Simulation summary

Q: What does PBEsol give for Te_P (site 2 of 2) in orthorhombic MgP₂ [Pna2₁, No. 33] (sublattice concentration 1/16)?
A: The substitutional energy is 1.0 eV.

Q: What does HSE06 give for Au_Hg (site 2 of 2) in tetragonal BeHg₃Te₄ [I4̄2m, No. 121] (sublattice concentration 1/12) (remark: doubtful: it includes the strain energy of another functional's geometry)?
A: The substitutional energy is 0.9 eV.